compound & symmetry & case & functional & remark & result \\
\hline
amorphous In-Zn-O with In:Zn = 1:2 & - & O atom (bonded to 2 In and 2 Zn; 2.39 Å from the defect) at interstitial H (charge -1; as H on metal; nearest metals Zn at 1.7 Å, Zn at 1.7 Å, Zn at 1.8 Å, Zn at 2.8 Å and In at 3.2 Å) & DFT-r2SCAN & not checked against measurements; a learned potential made the glass; it may ionize in a larger cell; usually not the lowest form at this charge; without the cell's charged background, about 0.2 eV higher per unit of positive charge; with the core hole its sign may differ & initial-state oxygen 1s core-electron binding energy minus its mean value in the film without defects -0.31 eV; O 1s binding energy shift without final-state effects, relative to the same atom in the absence of the defect -0.25 eV \\
oxygen vacancy (V_O) close to the interface between amorphous Al$_{2}$O$_{3}$ and amorphous SiO$_{2}$ & - & distance from interface 1 into the amorphous Al$_{2}$O$_{3}$: 1.2 Å & HISS & one site in one model; shallow levels aren't counted; a nearby site is lower; a lower state of another sort isn't counted; includes a wider rearrangement of the stack; a lower structure may be missing & lowest-formation-energy charge state with the Fermi level at the valence band edge of amorphous Al$_{2}$O$_{3}$ 2 e; charge state of lowest formation energy at the conduction band minimum of amorphous Al$_{2}$O$_{3}$ 0.00 e \\
dissociative ionization of gaseous SnCl$_{3}$(O$_{2}$CH) to SnCl$_{3}$⁺ + O$_{2}$CH + 2e⁻ by electron impact & - & - & B2GP-PLYP-D3(BJ)//ωB97X-D3(BJ) & not checked against measurements & thermochemical threshold E$_{th}$(0 K) 12.41 eV \\
a single Al adatom on bare NiAl(110) & - & - & RPBE & the same calculation in r2SCAN+rVV10 missed its lab check on metal adatoms & E$_{ads}$ (vs. isolated atom, negative = bound) -2.785 eV \\
silicon (100)-(2×1) with a single hydrogen on each dimer atom & - & etch step (*Si)2(*SiH)SiF + HF(g) + H2O(g) → (*Si)(*SiH)SiF2 + *SiH + H2O(g) (HF breaking the Si-Si back bond, with H2O as the proton's relay), 1.18 nm² slab cell & r2SCAN+rVV10 & the saddle covers only a later part of the step & ZPE correction to the activation energy from the adsorbed state -0.07 eV; zero-point energy correction to the transition-state energy, relative to the separated reactants 0.10 eV \\
PtIn2 & Fm-3m & averaged over orientations, single crystal with fully diffuse surfaces & r2SCAN + SOC + a Boltzmann size-effect model & not checked against measurements; its bulk resistivity comes from a calculation that missed its lab check & square-wire resistivity at 295 K and 5 nm linewidth 25.3 uOhm cm; square-wire resistivity at 295 K and 10 nm linewidth 15.7 uOhm cm; square-wire resistivity at 295 K and 20 nm linewidth 10.9 uOhm cm; square-wire resistivity at 295 K and 50 nm linewidth 7.98 uOhm cm \\
Al$_{2}$O$_{3}$ on In$_{0.5}$Ga$_{0.5}$As(001) with As termination & - & mean line of the regular O atoms inside the amorphous Al2O3 in a stack & HSE06 ΔSCF & one small model of the interface; the alloy is an ordered stand-in & binding energy E$_{b}$ of oxygen 1s electrons from the top of the In$_{0.5}$Ga$_{0.5}$As valence band, anchored to one experimental line 532.14 eV \\
the reaction SiH2N(CH3)2* → N(CH3)2* + SiH2* on Ru/Si-terminated CsCl-type RuSi(110) & - & - & rev-vdW-DF2 & not checked against measurements & Δ$_{r}$E for separately adsorbed species 1.01 eV \\
amorphous In-Ga-Zn-O (In:Ga:Zn = 1:3:6) & - & O atom (of those within 4 Å) whose 1s level changes most at an O vacancy (charge 0) & r2SCAN ΔSCF & not checked against measurements; a learned potential made the glass; some sites may ionize in a larger cell; some sites include a lasting rearrangement of the glass & O 1s BE shift vs. the defect-free film's O mean (average of 17 sites) -0.02 eV; minimum ΔE$_{B}$(O 1s) over 17 sites, referenced to the mean for O in the defect-free film -0.74 eV; highest O 1s core-level shift among 17 sites, relative to the mean O 1s binding energy of the defect-free film 1.26 eV; 1-standard-deviation spread of the O 1s XPS chemical shift over 17 sites 0.49 eV; ΔE$_{B}$(O 1s) averaged over the 3 sites with a first coordination shell of 2 Ga and 1 Zn, measured from the mean O value in the film without defects 0.08 eV; ΔE$_{B}$(O 1s) averaged over the 6 sites with a first coordination shell of 1 Ga and 3 Zn, measured from the mean O value in the film without defects 0.15 eV \\
Al(N(CH$_{3}$)$_{2}$)2F* → Al(N(CH$_{3}$)$_{2}$)F* + N(CH$_{3}$)$_{2}$* on the Al/Rh-terminated RhAl(110) surface & - & - & rev-vdW-DF2 & - & Al–N distance in the transition state, breaking bond 2.86 angstrom; absolute value of the transition-state imaginary frequency, frozen slab 149 cm^-1; net atomic Bader charges summed over the adsorbate in the transition state -0.28 e; zero-point energy contribution to the forward activation barrier -0.06 eV \\
alpha-aluminum oxide & #167 & $\mathrm{Mn_{Al}}$ defect, charge state +1, 3 unpaired electrons & DFT-PBEsol & - & minimum principal value of the onsite force-constant tensor Φ$_{ii}$ of the manganese atom 29.6 eV/Å²; Mn self-force constant in the principal direction of intermediate stiffness 31.7 eV/Å²; on-site spring constant k$_{max}$ of manganese in the direction of greatest stiffness 31.7 eV/Å² \\
gas-phase reaction Bi(iPr)3 → Bi(iPr)2 + iPr & - & - & a collision-limit estimate on CCSD(T)//PBE0-D3(BJ) & not checked against measurements & log10(k∞,max/s⁻¹) at 200 °C -1.0; log10(k∞,max/s⁻¹) at 300 °C 2.7; log10(k∞,max/s⁻¹) at 400 °C 5.3 \\
reaction Ir(Me-amd)* → Ir(CH3NC(CH3)NCH2)* + H* on Ir(111) & - & Me-amd: N,N'-dimethylacetamidinate & optB88-vdW//rev-vdW-DF2 & this method puts whole depositions too far uphill & Δ$_{r}$E for separately adsorbed species -0.13 eV \\
antipolar o-HfO$_{2}$ (Pbca) & - & polar-phase (111) in-plane lattice, ε$_{∥}$ = 0%, this phase in its lowest-energy epitaxial orientation & DFT (LDA) & not checked against measurements & energy relative to the polar orthorhombic Pca2_1 film -18.1 meV per formula unit \\
ZrO$_{2}$ (polar orthorhombic, No. 29) doped with Sc and V on 3.12% and 3.12% of the cation sites respectively & - & cell and ions relaxed to zero stress, single Zr$_{30}$ScVO$_{64}$ SQS cell & DFT-r2SCAN & not checked against measurements & average ion-clamped dielectric constant ε$_{∞}$ 5.11 \\
gaseous SiMe(OEt)3⁺ & - & doublet, cation of: triethoxy(methyl)silane & ωB97X-D3(BJ) & - & ∠(O–Si–O)_max 117 deg \\
hydrogen interstitial close to the amorphous HfO$_{2}$/amorphous InGaZn$_{4}$O$_{7}$ interface & - & amorphous HfO$_{2}$ layer, 5.8 Å away from interface 2, bonded to 1 oxygen when the charge is +1 and to 2 hafnium when it is -1 & DFT-HSE06 & one site in one model & M$_{tot}$ (spin) for charge state 0 1 μ_B; shortest bond distance from the H atom, to a neighbouring Hf, charge state 0 2.373 angstrom; IAO partial charge on H (charge state 0) 0.03 e; Hirshfeld spin moment of the H atom carrying the most spin, charge state 0 0.52 μ_B \\
amorphous In-Ga-Zn oxide (In:Ga:Zn = 4:1:1) & - & O atom (bonded to 2 In and 1 Ga at 1.90 to 2.09 Å), defect-free, quenched sample 3 & HSE06 on r2SCAN geometries & such values missed their lab check; a learned potential made the glass & nuclear quadrupole coupling constant C_Q of ¹⁷O 4.99 MHz \\
Al(N(CH$_{3}$)$_{2}$)3F* on Al-terminated RuAl(100) & - & - & RPBE//rev-vdW-DF2 & the same calculation in rev-vdW-DF2 missed its lab check & E$_{form}$ (ref. Al(s), CH$_{4}$(g), NH$_{3}$(g), HF(g), H$_{2}$(g)) 3.51 eV \\
reduced-density amorphous InGaZnO$_{4}$ (ρ = 4.75 g cm⁻³) & - & H on metal at interstitial H (charge -1) & HSE06 on r2SCAN geometries & such values missed their lab check, which had only other elements; a learned potential made the glass; some sites aren't minima in HSE06; some sites include a lasting rearrangement of the glass; most sites probably have a lower form & ²H quadrupole coupling e²qQ/h (C_Q), average magnitude over 32 sites 0.062 MHz; unsigned quadrupolar coupling C_Q of the ²H nucleus, lowest value among 32 sites 0.035 MHz; upper end of the range of ²H C_Q magnitudes at 32 sites 0.093 MHz; 1σ width of the distribution of ²H quadrupolar coupling (C_Q) magnitudes over 32 sites 0.014 MHz; size of the quadrupole coupling C_Q of ²H (mean over the 8 sites where it's bonded to 1 Ga) 0.076 MHz; size of the quadrupole coupling C_Q of ²H (mean over the 3 sites where it's bonded to 1 Ga and 1 Zn) 0.064 MHz \\
gas-phase reaction BH2(nPr) → BH2 + nPr & - & - & r2SCAN-D4//PBE0-D3(BJ) & not checked against measurements & bond dissociation enthalpy, ΔH_298 399.6 kJ/mol \\
hafnium & #194 & substitutional Te solute on the Hf site at the (0001) deformation fault (I2) & PBEsol on r2SCAN geometries & not checked against measurements & E$_{seg}$ at the site nearest the fault plane, negative for binding -0.575 eV \\
the gas-phase dissociative electron attachment e⁻ + MoCl4 → MoCl3 + Cl⁻ & - & - & CCSD(T)//ωB97X-D3(BJ) & not checked against measurements & thermochemical threshold E$_{th}$(0 K) -0.19 eV \\
a-SiO$_{2}$ with an OH site density of 4.1 sites/nm² & - & reaction [C4H9O3P]H* + HfCp(NMe2)3 → [C4H9O3P]Hf(C5H5)(NMe2)2* + HNMe2 (HfCp(NMe2)3 = (cyclopentadienyl)tris(dimethylamido)hafnium) at a full inhibitor layer of butylphosphonic acid (bound by BuPO3H2 + OH* → PC4H10O3* + H2O; 3.4 per nm²), in-plane cell area 1.45 nm² & rev-vdW-DF2//r2SCAN+rVV10 & not checked against measurements; one patch of a glass that a learned potential made; the slab has a lower form & ΔE$_{rxn}$ (separated reactants → adsorbed products) -1.64 eV; reaction energy from the separated reactants to the separated products -1.29 eV \\